RPBE ΔSCF on r2SCAN+rVV10 geometries predicts that an N atom (bonded to 2 C and Zr, and to Cu of the surface; one of 2 alike) of intact adsorbed Zr(NEtMe)4 on clean Cu(111) surface (coverage 0.67 per nm²) (remark: not checked against measurements) has a core-level N 1s binding-energy shift (relative to N bonded to 2 C and Zr in gaseous Zr(NEtMe)4, after adding the adsorbate-free surface's work function) of 0.10 eV. HSE06 gives an N vacancy with added 2 H near the interface of Al2O3 on Al0.25Ga0.75N(0001) (1.5 Å into the Al0.25Ga0.75N from interface 1, the Ga face, (0001), of Al0.25Ga0.75N against Al2O3) (remark: one site in one model; not checked against measurements) a total energy gain from adding 2 free H atoms, charge state 0 throughout of 4.28 eV, a total energy gain from adding 2 free H atoms, charge state -1 throughout of 4.92 eV, a total energy gain from adding 2 free H atoms, charge state -2 throughout of 4.66 eV and a total energy gain from adding 2 free H atoms, charge state -3 throughout of 4.37 eV. HSE06 gives a carbon–aluminum defect pair (CO–AlHf) in ordered Hf0.5Zr0.5O2 (space group Pc) (polar orthorhombic phase, Hf and Zr in alternate (001) planes, charge 0, spin 1/2, on the O site with 2 Hf and 1 Zr at a mean 2.11 Å, about C1 symmetry, nucleus: O with 1 Hf at 2.03 Å and 2 Zr at 2.04 to 2.13 Å, 3.06 Å from the atom with the most spin) a ¹⁷O isotropic hyperfine coupling constant of -10.1 MHz, an A_dip(¹⁷O) (A∥ = A_iso + 2A_dip) of -1.95 MHz, a ¹⁷O CQ of -0.66 MHz, a η of 0.74, a spin-up minus spin-down electron count in the atom's Voronoi cell of 0.016 electrons and an integrated s spin density inside the atomic PAW sphere of 0.001 electrons. TASK on r2SCAN+rVV10 geometries gives an MFM capacitor at V = 0 (film: Pca21 Hf0.5Zr0.5O2 (001), both electrodes: TiN (111) with N termination) (8 cation planes thick, ordered alloy, rock-salt TiN strained to fit the film, abrupt single-domain model, polarization counted from cubic fluorite, with 1/2 O added and 1/2 H added for each outermost cation at its top interface) (remark: not checked against measurements; an electrode reconstructed; such voltages were far off in lab checks, mostly with the wrong sign) a (φn^top − φn^bottom)/e at zero displacement field of -0.38 V. RPBE//rev-vdW-DF2 predicts that AlI3 adsorbed on Al/Ni-terminated NiAl(110) precovered with 3.2 CH2CHCH2 per nm² (0.94 nm² cell) (remark: the same calculation in rev-vdW-DF2 missed its lab check on clean surfaces; the layer rearranges into a higher form than its reference, and a lower one may exist) has an adsorption energy (negative values indicate binding) of 0.32 eV. r2SCAN gives an O atom (bonded to 2 In and 2 Zn; 3.47 Å from the defect) at an O vacancy (charge 0; the missing O was bonded to 3 Zn; nearest metals Zn at 1.5 Å, Zn at 1.7 Å, Zn at 1.7 Å, Zn at 2.9 Å and Zn at 3.2 Å) in amorphous In-Zn oxide (In:Zn = 1:2) (remark: not checked against measurements; a learned potential made the glass; with the core hole its sign may differ) an O 1s binding energy shift without final-state effects, relative to the O average in the defect-free film of 0.21 eV and an initial-state ΔBE(O 1s) vs. the same atom without the defect of -0.13 eV. LAK on r2SCAN geometries predicts that an O atom (bonded to 1 In, 1 Ga and 1 Zn; to 1 Ga and 2 Zn without the defect; 2.45 Å from the defect) at interstitial H (charge +1; as a hydroxyl; nearest metals Ga at 2.5 Å, Ga at 2.5 Å, Zn at 2.6 Å, In at 2.7 Å and In at 2.7 Å) in amorphous In-Ga-Zn oxide (In:Ga:Zn = 2:1:2) (remark: such values missed their lab check; a learned potential made the glass; includes a lasting rearrangement of the glass) has a C_Q(¹⁷O) of 4.14 MHz. r2SCAN on r2SCAN+rVV10 geometries gives intact adsorbed SiH4 on hydroxyl-covered monoclinic ZrO2(-111) with a bridging OH density of 4.5 × 10¹⁴ cm⁻² (coverage 0.75 per nm²) (remark: a bond of the surface opens) an adsorbate-induced vacuum level shift relative to the adsorbate-free surface of 0.39 eV. r2SCAN+rVV10 predicts that a parallel-plate capacitor of wurtzite-type AlN(0001) with both Al(111) plates grounded (8 cation planes thick, fcc Al strained to fit the film, abrupt single-domain model, polarized from bottom to top, with one N vacancy in the layer of cation plane 2 from the bottom, one per 58 Å², neutral cell, planes counted from the interface that the polarization points away from) (remark: not checked against measurements; an electrode reconstructed) has an average cation charge from Bader analysis in cation layer 7 of 2.40 e and an average cation charge from Bader analysis in cation layer 8 of 2.11 e. LC-ωPBE-D3(BJ)/SMD//B3LYP-D4 predicts that the aqueous cleavage of the Ga-O bond of Ga(OH)2(H2O)-OIn(OH)2(H2O) (a cluster model of an oxide of In, Ga, Zn or Sn, such as IGZO or ITO) by oxalic acid (3 further explicit waters, etchant at 1 mol/L, a path on which the metal first binds the new group) (remark: this method missed its lab check; the metal has fewer neighbors than in many solids, so may react far more easily than its film; the metal may hold too few waters; ωB97M-V's barriers on metals are below measured ones; forms with a further bridge, which can be much lower, were left out) has an activation free energy at 25 °C (largest rise from the reactants or any earlier minimum) of 51.2 kJ mol⁻¹ and a log10(k_Eyring/s⁻¹) per bond at 25 °C with 1 mol/L etchant of 3.8. LAK on r2SCAN geometries gives a Zn atom (neighbours O at 1.96, 2.06, 2.12 and 2.22 Å; H at 1.73 Å; nearest metal In at 2.87 Å; 1.73 Å from the defect) at an O vacancy with one H 2.3 Å away (charge 0; as H on metal; the missing O was bonded to 2 In and 1 Ga; the metals nearest to the vacant site are Ga at 1.6 Å, In at 1.9 Å, In at 3.3 Å, In at 3.4 Å and Ga at 3.6 Å) in amorphous indium gallium zinc oxide with an atomic ratio of In:Ga:Zn = 2:3:1 (remark: not checked against measurements; a learned potential made the glass; the isotropic part lacks core polarization; this form is never the stable one in HSE06) an a_iso(⁶⁷Zn) of 8.5 MHz, a principal ⁶⁷Zn HFCC (smallest in magnitude) of 7.6 MHz, an intermediate-magnitude principal value of the ⁶⁷Zn hyperfine tensor of 8.0 MHz and a ⁶⁷Zn hyperfine tensor eigenvalue of greatest magnitude of 9.8 MHz. DD-r2SCAN gives yttrium-site antimony (SbY) in bixbyite yttrium sesquioxide (on the Y site with 6 O neighbours at a mean 2.28 Å, net spin 0 μB at charge +2 and 1 μB at charge +1) (remark: one charge is never the lowest (negative U)) a mass-weighted displacement ΔQ between charge states +2 and +1 of 2.41 amu^½ Å and a peak atomic displacement for the +2/+1 charge-state pair of 0.29 Å. HISS predicts that a vacancy–oxygen defect pair (VN–ON) in beta-trisilicon tetranitride (on the N site with 3 Si neighbours at a mean 1.73 Å and the N site with 3 Si neighbours at a mean 1.74 Å, net spin 0 μB at charge +2 and 1 μB at charge +1, in a metastable form at charge +2) (remark: one charge is never the lowest (negative U); the pair isn't bound at some charges; such values missed their lab check) has an E(q = +2, Req of q = +1) − E(q = +2, Req of q = +2) of 1.60 eV, a Huang–Rhys factor for lattice relaxation after the charge-state change +1 → +2, evaluated in charge state +2 of 38, a 1D effective phonon energy ħΩ, charge +2, +2/+1 CCD of 38 meV, an E(q = +1, Req of q = +2) − E(q = +1, Req of q = +1) of 1.96 eV, a Huang–Rhys factor for lattice relaxation after the charge-state change +2 → +1, evaluated in charge state +1 of 42 and a 1D effective phonon energy ħΩ, charge +1, +2/+1 CCD of 44 meV. LAK with a full core hole on r2SCAN geometries predicts that an O atom (neighbours Ga at 1.85 Å (which has 4 O), Ga at 1.89 Å (5 O), Ga at 2.06 Å (6 O)) in amorphous Ga-Zn oxide (Ga:Zn = 5:1) (defect-free, quenched sample 6, 1 eV broadening, energy scale calibrated to ZnO's measured peak) (remark: such values missed their lab check; a learned potential made the glass) has an onset energy of the oxygen K-edge NEXAFS spectrum at the 0.25 Mb level of 532.41 eV, an O K-edge absorption centroid position in the 528–548 eV window of 538.53 eV, a 1st peak energy in O K-XANES (of 4 peaks) of 534.2 eV, an absorption peak position E_peak at the O K edge (peak 2 of 4) of 537.8 eV, an O K-edge photoabsorption peak location (no. 3 of 4) of 541.4 eV and an oxygen K-edge absorption peak energy (4th of 4 peaks) of 543.5 eV. r2SCAN on HSE06 geometries gives hafnium-site osmium (OsHf) in m-hafnium(IV) oxide (charge -3, spin 1/2, about C1 symmetry, nucleus: Hf with 7 O at 2.05 to 2.21 Å, 3.52 Å from the atom with the most spin, mean of 2 alike) (remark: this charge is never the stable one) a spin-up minus spin-down electron count in the atom's Voronoi cell of 0.004 electrons. LAK on r2SCAN geometries predicts that an In atom (bonded to 6 O; 2.70 Å from the defect) at interstitial H (charge +1; as a hydroxyl; nearest metals Zn at 2.5 Å, Zn at 2.5 Å, In at 2.7 Å, In at 2.7 Å and In at 2.7 Å) in amorphous In-Ga-Zn oxide (In:Ga:Zn = 1:1:2) (remark: such values missed their lab check, which had only other elements; a learned potential made the glass; includes a lasting rearrangement of the glass; the sign means little, as η is near 1) has a C_Q(¹¹⁵In) of -144 MHz. TASK gives a regular Si–Si bond with an extra H near the interface of SiO2 on Si0.5Ge0.5(001) strained to the silicon lattice (1.6 Å into the Si0.5Ge0.5 from interface 1) (remark: one site in one model; shallow levels aren't counted; its depth differs with its charge) a most stable defect charge state with the Fermi energy at the valence-band maximum of Si0.5Ge0.5 of 1 e and a q (EF at Si0.5Ge0.5 CBM) of -1 e. HSE06 predicts that aluminum-site yttrium (YAl) in luzonite Ga0.75Al0.25As (an ordered alloy) has a dNN(Y–As) at q = 0 of 2.72 Å and an Y off-site displacement, q = 0 of 0.04 Å. PBEsol gives ZrO2 (Pca2₁) doped with Sn at 6.25% of the cation sublattice ((001) film at 0% biaxial strain, one quasi-random Zr30Sn2O64 cell, single domain, axis 1 the long one and 3 along the polarization as counted from fluorite) (remark: not checked against measurements) an e33 of -1.89 C/m2, an e31 of -2.22 C/m2, an e32 of -2.01 C/m2, an e15 of -0.34 C/m2 and an e24 of 0.67 C/m2. r2SCAN with HSE06 band edges gives interstitial Pt in CuAu-ordered GaAlAs2 (space group P-4m2) (an ordered alloy) (remark: a lower state may be missing; a further charge may be stable) a highest stable charge state of 1 e and a lowest charge state that is stable of 0.00 e. ωB97M-V/SMD//B3LYP-D4 gives rupture of the Hf-O bond in Hf(OH)3-OAl(OH)2(H2O), a doped or mixed HfO2 cluster model, by H3PO4 (aq) (3 further explicit waters, etchant at 1 mol/L, a path on which the metal first binds the new group) (remark: this method missed its lab check; the change with temperature is unreliable; the metal has fewer neighbors than in many solids, so may react far more easily than its film; the metal may hold too few waters; ωB97M-V's barriers on metals are below measured ones; forms with a further bridge, which can be much lower, were left out) an activation free energy at 80 °C (largest rise from the reactants or any earlier minimum) of 42.5 kJ mol⁻¹, a log10(k_Eyring/s⁻¹) per bond at 80 °C with 1 mol/L etchant of 6.6, an activation free energy at 160 °C (largest rise from the reactants or any earlier minimum) of 43.9 kJ mol⁻¹ and a log10(k_Eyring/s⁻¹) per bond at 160 °C with 1 mol/L etchant of 7.7. r2SCAN with semicore states predicts that an O atom (bonded to 3 In at 2.07 to 2.09 Å) in amorphous In-Ga oxide (In:Ga = 1:1) (defect-free, quenched sample 8) (remark: such values missed their lab check; a learned potential made the glass) has a C_Q(¹⁷O) of 5.25 MHz. r2SCAN predicts that brittle cleavage along a (111) sheet of Ti solutes occupying Ir lattice sites in iridium (space group Fm-3m) (3.91 Ti per nm² or 1 per 4 primitive cells of the plane, neutral cell, cut between atomic planes 2.22 Å apart) has an unrelaxed separation energy at an opening displacement of 0.25 Å of 0.552 J/m2, an unrelaxed separation energy at an opening displacement of 0.45 Å of 1.371 J/m2, an unrelaxed separation energy at an opening displacement of 0.65 Å of 2.215 J/m2, an unrelaxed separation energy at an opening displacement of 0.9 Å of 3.129 J/m2, an unrelaxed separation energy at an opening displacement of 1.4 Å of 4.351 J/m2 and an unrelaxed separation energy at an opening displacement of 2.2 Å of 5.143 J/m2. rev-vdW-DF2 gives the reaction Hf(MeCp)(CH3)* → Hf(MeCp)* + CH3* on Si-terminated HfSi(210) (axes b < c < a) (remark: this method puts whole depositions too far uphill) a reaction energy with each species adsorbed separately of 0.99 eV. r2SCAN ΔSCF on r2SCAN+rVV10 geometries gives a C atom (in C6H17HfN2O; bonded to 2 H, N and C; one of 2 alike) of the adsorbed product of the step O-Hf(NEtMe)3* + H2O → O-Hf(NEtMe)2(OH)* + HNEtMe (earlier: Hf(NEtMe)4 binds at O-H and loses NEtMe as HNEtMe) on hexagonal La2O3(0001) hydroxylated to 10.0 OH groups/nm² (coverage 0.83 per nm²) (remark: its lab check passed, but had no case like this; one of several forms of this termination; the surface is metastable, as it has a lower form; the product may have lower forms; a little less sure, as it converged slowly) a C 1s core-level binding energy (CLBE, from the surface's pre-adsorption vacuum level, aligned to one measured peak) of 289.40 eV. r2SCAN gives a vacancy–nitrogen defect pair (VGa–NO) in β-gallium sesquioxide (space group C2/m) (on the Ga site with 4 O neighbours at a mean 1.84 Å and the O site with 3 Ga neighbours at a mean 1.87 Å, net spin 1 μB at charge -1 and 0 μB at charge -2, in a metastable form at charge -1) (remark: one charge is never the lowest (negative U); this method missed its lab check) a (-1/-2) defect level above the top of the valence band of 1.36 eV and a (-1/-2) defect level below the bottom of the conduction band of 1.67 eV. PBEsol on r2SCAN geometries predicts that Ir migration by the interstitial mechanism in NiSi2 (space group Fm-3m) (remark: not checked against measurements) has a migration barrier in all three dimensions of 3.25 eV and a solution energy at the highest saddle point, relative to bulk Ir of 3.36 eV. RPBE predicts that a hydrogen–carbon defect pair (H_{i}–C_{Ge}) in diamond-cubic germanium (at the measured lattice, charge 0, C3v symmetry, local vibrational mode: the 2nd highest of 4, a bend or wag of H across its bond to C, 2-fold degenerate) has a harmonic frequency calculated in the 64-atom host supercell with one k-point of 897 cm^-1. rev-vdW-DF2 on r2SCAN+rVV10 geometries gives the reaction Ge-Ge + H2 → Ge-H + H-Ge of one molecule with one Ge-Ge bond in amorphous GeSe (at one 2.7 Å bond picked for a low transition state, with the attacked Ge bonded to 3 Se and 1 Ge, and the leaving Ge to 2 Se and 2 Ge at angles of 101°, 113° and 127° to the bond) (remark: the same calculation in r2SCAN+rVV10 missed its lab check on reaction energies; a learned potential made the glass; other bonds change too) a ΔE_rxn (vs. free molecule + empty glass, negative = favourable) of 0.67 eV. ωB97M-V/SMD//B3LYP-D4 gives H3PO4 attack on a Si(OH)2F-OSiH3 cluster representing SiO2 with Si–O bond rupture in aqueous medium (4 further explicit waters, etchant at 1 mol/L, associative path) (remark: this method missed its lab check) an activation free energy at 25 °C (largest rise from the reactants or any earlier minimum) of 63.7 kJ mol⁻¹, a log10(k_Eyring/s⁻¹) per bond at 25 °C with 1 mol/L etchant of 1.6 and a log10 of the bimolecular Eyring rate constant per bond (L mol⁻¹ s⁻¹, 25 °C, dilute limit) of 1.6. r2SCAN predicts that an O atom (neighbours Ga at 1.94 Å (which has 5 O), Zn at 2.09 Å (4 O), In at 2.23 Å (6 O), In at 2.38 Å (6 O)) in amorphous indium gallium zinc oxide with an atomic ratio of In:Ga:Zn = 1:2:1 (defect-free, quenched sample 7) (remark: not checked against measurements; a learned potential made the glass) has an O 1s binding energy shift without final-state effects, relative to the O average in the defect-free film of -0.40 eV. RPBE on r2SCAN+rVV10 geometries predicts that a short-circuited Ru(0001)/Hf0.5Zr0.5O2(111)/Ru(0001) capacitor with a polar Pca2_1 film (6 cation planes thick, ordered alloy, hcp Ru strained to fit the film, abrupt single-domain model, polarization counted from cubic fluorite, with Nb in place of the metal of the electrode's first plane at its top interface, polarized toward the top interface) (remark: the same calculation in HSE06 missed its lab check; the film became distorted at an interface) has a Φn (P pointing away from the interface) of 1.58 eV, a conduction-band offset from the electrode Fermi level (P toward the interface) of 1.08 eV, a p-type SBH (polarization away from the interface) of 2.56 eV and a depth of the valence-band maximum below the electrode Fermi level (P toward the interface) of 3.05 eV.